## reaction cymene* + O* → cyclo[C(CH(CH2)(CH3))CHCHC(CH3)CHCH]* + OH* on Ru(10-15), cymene: p-cymene
RPBE//rev-vdW-DF2 results
activation barrier from the separately adsorbed reactants: 1.78 eV

## reaction Mo((CH3)3CN)2Cl2* + Zn* → Mo((CH3)3CN)2Cl* + ZnCl* on Mo(110)
RPBE//rev-vdW-DF2 results
remark: the top lies below the separated reactants or products
activation barrier from the separately adsorbed reactants: 0.39 eV